crystal; space group; method; result; observed
beta-Al2O5Ti; -; Boltzmann equation in r2SCAN; "relative coherence contribution to the lattice thermal conductivity at 300 K (BTE, r2SCAN) 6.70 %; r2SCAN phonon thermal conductivity κph in the direction of poorest heat conduction at 300 K 11.61 W m⁻¹ K⁻¹; average phonon broadening relative to mode frequency at 300 K from the BTE with the r2SCAN functional 2.42 %; direction-averaged lattice contribution to the thermal conductivity at 300 K from Boltzmann transport theory at the r2SCAN level 12.47 W m⁻¹ K⁻¹"; thermal conductivity 2 W/(m K) (tialite, ceramic, sintered at 1500 C, density only 2.9-3.0 g/cm3)
monoclinic Ag2HfTe3; C2/m; Boltzmann equation in r2SCAN; "relative coherence contribution to the lattice thermal conductivity at 300 K (BTE, r2SCAN) 13.72 %; max-to-min anisotropy ratio of the phonon thermal conductivity at 300 K from r²SCAN BTE calculations 1.84; lowest directional κL at 300 K (r2SCAN, phonon BTE) 0.56 W m⁻¹ K⁻¹; average frequency-normalised phonon broadening at 300 K at the r2SCAN level 5.9 %; direction-averaged lattice contribution to the thermal conductivity at 300 K from Boltzmann transport theory at the r2SCAN level 0.81 W m⁻¹ K⁻¹"; -